Simulation summary

compound & symmetry & case & method & remark & result & measured \\
\hline
Pd₄SeS₇ & P3m1 & - & vdW-DF-C09 & - & DOS within ~0.4 eV of EF 0.346 states/eV per atom & - \\
In2SnGeTe4 & P2/m & neutral Ge vacancy, 32-atom cell & r²SCAN+rVV10+SOC & - & DOS within ~0.4 eV of EF 0.376 states/eV per atom & - \\
rhombohedral Bi2Se3 & R-3m & - & DFT (LDA) & - & calculated width of the largest electronic gap close to EF 0.261 eV; calculated ε(lowest unoccupied) − ε(highest occupied) 0.261 eV & band gap 0.27 eV (tetradymite, 298 K) \\
Ta₃W₃Mo & R3m & neutral Ta vacancy (next to 2 Ta and 6 W), 28-atom cell, from the pure elements & DFT-r2SCAN & - & formation energy 4.03 eV & - \\
HfZr2Cu & P4/mmm & (110) surface, 11.1 Å film & mBEEF & - & DOS within ~0.2 eV of EF 1.232 states/eV per atom & - \\
NbBSe & R3̄m & - & r²SCAN+D3(BJ) & - & cell length a 3.239 Å; lattice parameter c 29.62 Å; crystallographic density Dx 6.764 g/cm3; average nearest-neighbor distance 2.294 Å; average spacing between adjacent layers 9.875 Å & - \\
In₅AlAs₆ & P31m & neutral In vacancy (site 1 of 2), 36-atom cell & DFT-r2SCAN & doubtful: the moment doesn't fit the electron count, so bands are partly filled on this k-mesh & net spin magnetisation per cell 0.500 Bohr magnetons; maximum site-projected spin moment 0.081 Bohr magnetons & - \\
Rb₃O₄F (100) & I4/mmm & 6.1 Å film & DFT-HSE06 & doubtful: it includes the strain energy of another functional's geometry & surface energy per unit area 0.20 J/m2 & - \\
VNb₂TaC₄ & P4/mmm & substitutional W impurity at the Nb site, 1 in 8 & DFT-HSE06 & doubtful: it includes the strain energy of another functional's geometry & substitutional energy 1.57 eV & - \\
antiperovskite tetramanganese nitride & Pm3̄m & substitutional H impurity at the N site, 1 in 7 & PBEsol+DMFT & - & highest long-lived on-site d-electron moment in the paramagnetic (PM) phase 3.862 Bohr magnetons; max. d-shell μ_inst 3.954 Bohr magnetons & - \\
Ca₂Pd₂In₃ & C2/m & - & PET-OMat-S (machine-learned potential) & - & B0 57 GPa & - \\
dimagnesium carbide (110) & Fm3̄m & 3.8 Å film & DFT-r2SCAN & doubtful & vacuum work function 3.54 eV & - \\
La₅CSe₄ & I4 & neutral La self-interstitial, 40-atom cell & DFT (LDA) & - & DOS within ~0.4 eV of EF 0.437 states/eV per atom & - \\
Mn3CoFe6Ni6 & I4mm & - & DFT-HSE06 & - & DOS within ~0.4 eV of EF 0.291 states/eV per atom; spin polarisation near the Fermi level -31.90 %; maximum site-projected spin moment 3.875 Bohr magnetons & - \\
NbMo₇ & R3̄m & substitutional Ta impurity at the Nb site, 1 in 4 & DFT-r2SCAN & - & cell length a 8.954 Å; lattice parameter c 10.98 Å; average distance from the dopant site to its 8 nearest neighbors 2.760 Å; lattice volume change on a per-atom basis 0.006 % & - \\
CuTiGe & I4/mmm & - & DFT-HSE06 & - & DOS within ~0.2 eV of EF 0.247 states/eV per atom & - \\